Calculated properties

When the (0001) surface of CoNi2 in P-3m1 (6.0 Å film) is calculated with DFT-LDA, the work function φ is 5.2 eV.